We ran a collision-limit estimate on PBE0-D3(BJ) on the gas-phase reaction LaCp2(SMe) → LaCp2 + SMe (remark: not checked against measurements) and found that its log10 of an upper bound on the high-pressure rate constant in s⁻¹ (200 °C) is -21.5, its log10 of an upper bound on the high-pressure rate constant in s⁻¹ (300 °C) is -14.6 and its log10 of an upper bound on the high-pressure rate constant in s⁻¹ (400 °C) is -9.8.